| Crystal | Space group | System | Functional | Mass-weighted atomic displacement between the relaxed -1 and -2 charge states [amu^½ Å] | Maximum atomic displacement between charge states -1 and -2 [angstrom] |
|---|---|---|---|---|---|
| wurtzite AlN | P63mc | vacancy of Al next to a vacancy of N, net spin 1 μB at charge -1 and 0 μB at charge -2 | HSE06 | 2.23 | 0.29 |